First-principles data

Task: estimate the r²SCAN result for the (0001) surface of Ba2Ir5Ga2 (R-3m).
Answer: surface energy γ 0.99 J/m²

Q: What does r²SCAN give for tetragonal N₁₁Y₈Zr (P4/mmm, #123)?
A: The crystal density is 5.30 g/cm3, the cohesion energy is 6.27 eV atom⁻¹ and the density of states at the Fermi energy is 0.168 per eV per atom.

Q: What does r2SCAN+rVV10 give for Li2GeSe3 (Cmc21)?
A: The ΔHf is -0.87 eV atom⁻¹.

Task: estimate the r²SCAN result for tetragonal Cu₂Ge₂Zr (I4/mmm, #139).
Answer: calculated energy band gap 0.00 eV

Q: What does r²SCAN give for tetragonal Ag₃As₂O₇ (P4̄2₁m, #113)?
A: The magnetization M is 0.00 Bohr magnetons per atom.

Task: estimate the r²SCAN result for Mg2SnGeN4 (I-4).
Answer: crystal density 4.80 g/cm3, energy relative to the most stable decomposition products 34 meV/atom and cohesion energy 4.30 eV atom⁻¹

Task: estimate the HSE06 result for orthorhombic PoS₁₅Sc₁₆Te₈ (Cmm2, #35).
Answer: calculated energy band gap 1.55 eV

Q: What does r²SCAN give for monoclinic HfMgNd₂O₆ (P2₁/c, #14)?
A: The static εr is 20.6.

Q: What does r²SCAN give for the trigonal CuGa₆Ni₃(011̄3) surface (P3m1, #156) (no spin)?
A: The surface energy γ is 1.34 J/m².

Q: What does optB86b-vdW give for monoclinic BiSe₂ (C2/m, #12)?
A: The crystal density is 7.36 g/cm3 and the energy relative to the most stable decomposition products is 23 meV/atom.

Task: estimate the r²SCAN result for rhombohedral CsI₆K₃Mg (R3̄c, #167).
Answer: ΔHf -1.57 eV atom⁻¹

Task: estimate the r2SCAN+rVV10, against HSE06's band edges result for a Se dopant on a Br site in β-BrHfN (R3̄m, #166).
Answer: acceptor level above the VBM 0.87 eV, deepest defect level measured from the nearest band edge 0.87 eV, defect luminescence band maximum 1.29 eV and classical capture barrier height in the configuration coordinate diagram 0.66 eV

Q: What does r²SCAN give for the cubic C₇Ta₈(100) surface (Fm3̄m, #225)?
A: The surface energy γ is 1.80 J/m².

Task: estimate the r²SCAN result for triclinic La₅LiN₁₀OSi₄ (P1, #1).
Answer: modulus of rigidity 77 GPa and Young's modulus E 196 GPa

Q: What does PBE0 give for AlCrTa2O8 (Cmm2)?
A: The V/N is 10.6 Å^3/atom.

Task: estimate the r²SCAN result for tetragonal Al₂Cu₂Ru (I4/mmm, #139).
Answer: modulus of rigidity 95 GPa and Young's modulus E 242 GPa

Task: estimate the r²SCAN result for the hexagonal Ge₃MnNi₅(101̄0) surface (P6₃/mcm, #193).
Answer: work function 4.79 eV

Q: What does r2SCAN+U give for orthorhombic FeO₆TaTi (Fdd2, #43)?
A: The largest atom-resolved magnetic moment is 4.00 μB, the μ0M is 0.00 T and the energy by which FM order is favored over the best competing order is -4 meV per magnetic atom.

Task: estimate the r²SCAN result for Y2Ac3Al3O12 (Ia-3d).
Answer: V/N 14.4 Å^3/atom

Q: What does r²SCAN give for tetragonal Ni₂RhSb₃Y₃ (I4̄m2, #119)?
A: The modulus of rigidity is 51 GPa and the Young's modulus E is 130 GPa.

Q: What does r²SCAN give for monoclinic Hf₃O₈Sn (P2, #3)?
A: The V/N is 12.2 Å^3/atom.

Q: What does r2SCAN+rVV10 give for orthorhombic Ac₂CsCuSe₃Te (Cmcm, #63)?
A: The modulus of rigidity is 19 GPa and the Young's modulus E is 48 GPa.

Q: What does r²SCAN give for hexagonal FLiMgO (P6̄m2, #187)?
A: The magnetization M is 0.00 Bohr magnetons per atom.

Task: estimate the r²SCAN result for monoclinic La₂MgO₆Ti (P2₁/c, #14).
Answer: crystal density 6.06 g/cm3 and cohesion energy 6.70 eV atom⁻¹

Task: estimate the SCAN result for Mg7Be16N15 (P-1).
Answer: V/N 7.5 Å^3/atom

Q: What does r²SCAN give for the orthorhombic GeLi₂O₄Pd(001) surface (Pnnm, #58)?
A: The work function is 5.39 eV.

Q: What does r²SCAN give for orthorhombic B₂Ca₃N₄ (Cmce, #64)?
A: The modulus of rigidity is 48 GPa and the Young's modulus E is 123 GPa.

Task: estimate the r2SCANh result for SrAg7FeV7F48 (Cm) (remark: the magnetic order is undecided).
Answer: magnetization M 0.06 Bohr magnetons per atom

Q: What does r²SCAN give for the orthorhombic BCTa₂(010) surface (Cmcm, #63)?
A: The work function is 4.42 eV.

Task: estimate the the study of doping limits (r2SCAN, against HSE06's band edges) result for PbTeO3 (C2/c).
Answer: Fermi-level limit for hole doping, measured upward from the top of the valence band 1.52 eV

Task: estimate the r²SCAN result for the (010) surface of Ba12Zn11PdZr2S28 (Cm).
Answer: surface energy γ 0.76 J/m²

Q: What does r²SCAN give for BaAcSiO3N (Pnma)?
A: The V/N is 15.2 Å^3/atom.